{"compound": "CdOTe2Zn2", "space_group": "Cm", "method": "r2SCAN", "⟨d⟩ from the O site to its 4 NNs [Å]": 2.133}